Computed values

rev-vdW-DF2 run on HCOOH(ads) → HCOO(ads) + H(ads) on Mo(110) at a CH₂CHCH₂ precoverage of 2.7 nm⁻², surface cell area 1.12 nm² (remark: this method missed its lab check on clean surfaces' barriers; the barrier may be too high, as the path starts above the reactants' lowest state; any barrier to entering the layer is left out) finished: energy of the transition state relative to the gas-phase reactant = -0.77 eV
HSE06 run on Ga1 In1 O4 Zn1 [R3m, #160], Co-for-Ga substitution (remark: this method missed its lab check on levels) finished: emission width at 300 K (hole capture at charge -1) = 0.67 eV
DD-r2SCAN run on monoclinic ZrO2 [P21/c], Mn on Zr's site, in its lowest form at each charge (remark: the supercell may bias an open shell's anisotropy; not checked against measurements) finished: slope of the formation energy with tensile biaxial strain in the (001) plane (charge -1, Fermi level at the valence band top) = 27 meV/%, slope of the formation energy with tensile strain under uniaxial stress along [100] (charge -1, Fermi level at the valence band top) = -39 meV/%
r2SCAN+rVV10 run on one W atom on free-standing monolayer 1H-MoS2 with a vacancy of one Mo and all its six S neighbours, where it lands (remark: this method missed its lab check) finished: distance from the sheet's mid-plane = 0.36 Å
r2SCAN run on wurtzite AlN with In on 8.33% of the cation sites, (0001) film at -3% biaxial strain, one quasi-random Al44In4N48 cell (remark: not checked against measurements) finished: longitudinal sound speed along c at open circuit = 10.91 km/s
r2SCAN-D4//ωB97X-D3(BJ) run on electron-impact ion-pair formation from gas-phase IrO(OH) giving Ir(OH)⁺ and O⁻ (remark: not checked against measurements) finished: thermochemical threshold energy at 0 K = 13.33 eV
r2SCAN with semicore states run on non-crystalline In-Ga oxide of metal composition In:Ga = 3:1, In atom (bonded to 5 O at 2.13 to 2.20 Å), melt-quench model no. 1, without defects (remark: such values missed their lab check, which had only other elements; a learned potential made the glass) finished: quadrupole coupling C_Q of ¹¹⁵In = 186 MHz
LAK + Boltzmann transport with a constant relaxation time run on Ge1 Hf1 Pd1 [P2₁/m, #11], after r2SCAN structural relaxation, unit cell with b < a < c (remark: the same calculation in r2SCAN missed its lab check on Hall coefficients for a constant mean free path; so anisotropic that a polycrystal's value can lie far from the mean) finished: ordinary weak-field Hall coefficient at 295 K (negative if electron-like) (averaged over directions) = 9.74 ×10⁻¹⁰ m³/C
transition-state theory on r2SCAN+rVV10 (no better than guessing on published processes) run on bare tungsten(110) versus amorphous SiO₂, OH coverage 4.1 nm⁻², initial uptake of tetrakis(ethylmethylamido)hafnium after the inhibitor butanal (100 Pa; a layer with a one-molecule gap in each cell wherever it stays), gas-phase precursor at a pressure of 10 Pa (remark: this method missed its lab check on sticking probabilities; first steps on ideal surfaces, not a film's selectivity; one patch of a glass that a learned potential made; the slab has a lower form; this approach missed its lab check on selectivity; uptake on SiO2 may be too high; uptake on W(110) may be too high) finished: log10 of the uptake rate on W(110) over that on SiO2 (150 °C) = -6.6, log10 of the uptake rate on W(110) over that on SiO2 (250 °C) = -7.5, log10 of the uptake rate on W(110) over that on SiO2 (350 °C) = -8.0
r2SCAN-D4//ωB97X-D3(BJ) run on the gas-phase dissociative electron attachment e⁻ + AlMe2(nBu) → AlMe(nBu)⁻ + CH3 (remark: not checked against measurements) finished: thermochemical threshold energy at 0 K = 2.47 eV
r2SCAN on HSE06 geometries run on β-Si₃N₄, Sb-for-N substitution, charge -1, spin 1/2, on the N site with 3 Si at a mean 1.74 Å, about Cs symmetry, nucleus: Si with 4 N at 1.68 to 1.75 Å, 3.1 Å from the atom with the most spin, mean of 2 alike (remark: this charge is never the stable one) finished: net spin on the atom (in its Voronoi cell) = 0.031 electrons
HSE06 run on 3C-SiC, Li-for-C substitution (remark: a charge may not be stable) finished: zero phonon line (hole capture at charge +2) = 1.35 eV, relaxation energy (hole capture at charge +2) = 0.38 eV, mean phonon energy (hole capture at charge +2) = 72 meV, lower bound on the Huang Rhys factor (hole capture at charge +2) = 5.3, classical barrier to nonradiative capture (hole capture at charge +2) = 0.61 eV, emission peak if radiative (hole capture at charge +2) = 0.97 eV